Calculated properties

Calculations on lead replacing antimony (Pb_Sb) (site 4 of 6) in a sheet of SSb₂SeTe (1 out of 18) with DFT-HSE06 (remark: doubtful: the cells may differ in a second way, such as a distortion that only some of them made, so their differences needn't come from the stated change) yield a substitution energy of -0.75 eV.
With PET-OMAD-S (machine-learned potential), we obtain for titanium replacing platinum (Ti_Pt) in 1T-platinum diselenide (1 out of 9) (remark: doubtful: it includes the strain energy of another functional's geometry) a substitution energy of -1.34 eV.
Calculations on tellurium replacing sulfur (Te_S) (site 1 of 4) in 6R-tantalum disulfide (1 out of 16) with r2SCAN+rVV10 (remark: doubtful: the cells may differ in a second way, such as a distortion that only some of them made, so their differences needn't come from the stated change) yield a substitution energy of 1.39 eV.
Calculations on iodine replacing selenium (I_Se) in tetragonal Be₂SeTe in I4̄2d (1 out of 16) with DFT-HSE06 (remark: doubtful) yield a substitution energy of 3.26 eV.
Calculations on boron replacing germanium (B_Ge) in monoclinic copper germanium telluride (Cu₂GeTe₃) in Cm (1 out of 5) with optPBE-vdW (remark: doubtful: it includes the strain energy of another functional's geometry) yield a substitution energy of 1.01 eV.
With PET-MAD-S 1.6 (machine-learned potential), we obtain for hafnium replacing molybdenum (Hf_Mo) in CGaMo₂ MAX phase (1 out of 16) a substitution energy of -1.86 eV.
Calculations on iodine replacing tellurium (I_Te) in hexagonal Pt₂Te in P6₃/mmc (1 out of 8) with MACE-MPA-0 (machine-learned potential) yield a substitution energy of 1.10 eV.
With DFT-PBEsol, we obtain for bromine replacing tellurium (Br_Te) (site 3 of 3) in monoclinic MgTe₃Zn₂ in Cc (1 out of 18) a substitution energy of 0.82 eV.